DFT results

PET-MAD-S 1.6 (machine-learned potential) gives Ru7Pt3 (Amm2) (+2.4% uniaxial strain along [001]) an E_strained − E_unstrained of 8.115 meV atom⁻¹ and an axial stress under uniaxial loading (tensile positive) of 7.809 GPa.
PET-OMat-S (machine-learned potential) predicts that tetragonal Nb₂TiN₃ (I4/mmm, No. 139) (+2% uniaxial strain along [110]) has an E_strained − E_unstrained of 6.753 meV atom⁻¹ and an axial stress under uniaxial loading (tensile positive) of 9.654 GPa.
GGA-PBEsol predicts that rhombohedral Pb₃Ge₂Te₅ (R3̄m, No. 166) (-2% biaxial strain in the (10-10) plane) has an E_strained − E_unstrained of 7.085 meV atom⁻¹ and an average in-plane stress (σxx + σyy)/2 (tensile > 0) of -1.874 GPa.
GGA-PBEsol gives Mg3SbBi (P3m1) (-1.6% biaxial strain in the (0001) plane) an E_strained − E_unstrained of 4.157 meV atom⁻¹ and an average in-plane stress (σxx + σyy)/2 (tensile > 0) of -1.610 GPa.